DFT results

Compound, Space group, System, Functional, Remark, Result
"NH2/NH-terminated β-Si3N4(0001) (6.0 and 6.0 nm⁻², respectively)", -, "etch step (*N)SiF3 + H2O(g) + H2O(g) → *NH + H2O(g) + SiF3(OH)(g) (H2O breaking the last Si-N back bond, with a second H2O as the proton's relay; once the site has reacted with 2 HF; the site also has a dative bond), 1.50 nm² cell", ωB97M-V//r2SCAN+rVV10, not checked against measurements; other bonds change too; the reference surface relaxed to a lower form, ΔE (separated reactants → separated products) -0.16 eV
tantalum metal, "Im-3m, no. 229", "in biaxial tension in (111), equal strains in the plane, free along its normal", r²SCAN, -, frequency of the softest non-translational phonon mode in a small supercell under 4% biaxial strain (negative values denote imaginary modes) 0.93 THz; frequency of the softest non-translational phonon mode in a small supercell under 6% biaxial strain (negative values denote imaginary modes) 0.20 THz